[RPBE ΔSCF on r2SCAN+rVV10 geometries] bare Co(0001), Cl atom (bonded to Ta, and to 2 Co of the surface; one of 2 alike) of intact adsorbed TaCl5, coverage 1.19 per nm² (remark: its lab check passed, but had no case like this): Cl 2p3/2 binding energy (referenced to the Fermi level, calibrated to one measured line) = 198.90 eV
[DFT (r2SCAN)] copper in Fm-3m, #225, cleavage along a (111) plane doped with Al at Cu sites, 6.03 Al per nm² or 1 per 3 primitive cells of the plane, neutral cell, cut between atomic planes 2.06 Å apart, with Al on the relaxed surface after cleaving: vacuum work function (of the face with Al) = 4.80 eV
[DD-PBE0 on HSE06 geometries] monoclinic ZrO2 in P21/c, Ru on Zr's site, charge -1, spin 1/2, about C1 symmetry, nucleus: O with 3 Zr at 2.09 to 2.15 Å, 2.72 Å from the atom with the most spin: a_iso(¹⁷O) = -22.5 MHz, uniaxial hyperfine constant b of the oxygen-17 nucleus (A∥ = a + 2b) = -5.87 MHz, ¹⁷O NQCC = 1.40 MHz, spin density integrated over the atom's Voronoi cell = 0.040 electrons
[DFT (r2SCAN)] H_i in a-In-Ga-Zn-O (In:Ga:Zn = 2:1:2) (remark: a learned potential made the glass; the activation energy is too high, to judge by measurements): sample-to-sample standard deviation of the long-range migration barrier out of the deepest site, charge state +1 = 0.16 eV
[hybrid DFT (HSE06)] wurtzite beryllium oxide in P6₃mc, #186, Pt_Be, with the pure elements as reservoirs (remark: a hybrid suits this metal reservoir poorly; not checked against measurements): defect formation energy at the valence band maximum (q = -2) = 21.16 eV, defect formation energy at the valence band maximum (q = -4) = 37.58 eV
[LAK with a full core hole on r2SCAN geometries] amorphous In-Zn oxide (In:Zn = 5:1), O atom (neighbours Zn at 2.08 Å (which has 4 O), In at 2.18 Å (5 O), In at 2.20 Å (6 O), In at 2.35 Å (6 O)), defect-free, quenched sample 2, 1 eV broadening, energy scale calibrated to ZnO's measured peak (remark: not checked against measurements; a learned potential made the glass): O K-edge XANES peak height (absolute cross section, peak 1 of 2) = 0.82 Mb, O K-edge XAS peak cross-section (peak 2 of 2) = 1.04 Mb
[r2SCAN ΔSCF on r2SCAN+rVV10 geometries] adsorbate-free Mo(110), N atom (bonded to 2 C and Hf, and to Mo of the surface) of intact adsorbed HfCp(NMe2)3, coverage 0.89 per nm² (remark: not checked against measurements; partly dissociated, with a bond stretched by over 18%): core-level N 1s binding-energy shift (relative to N bonded to 2 C and Hf in gaseous HfCp(NMe2)3, a mean over 3 such atoms, after adding the adsorbate-free surface's work function) = 0.25 eV, initial-state part of the N 1s shift (relative to N bonded to 2 C and Hf in gaseous HfCp(NMe2)3, a mean over 3 such atoms, after adding the adsorbate-free surface's work function) = 2.35 eV, final-state (screening) part of the N 1s shift (relative to N bonded to 2 C and Hf in gaseous HfCp(NMe2)3, a mean over 3 such atoms, after adding the adsorbate-free surface's work function) = -2.10 eV
[HSE06-D3(BJ) on r2SCAN+rVV10 geometries] a bilayer of GaSe-type Ga2SSe (S-Ga-Ga-Se from the bottom) on GaSe midway between AbbA BaaB and AbbA CbbC stacking, sites lettered from the bottom, anions in capitals, strained to a common lattice (remark: not checked against measurements; sensitive to the layer spacing, which this method didn't relax): E_rel vs. AbbA BaaB stacking = 17.56 meV per unit cell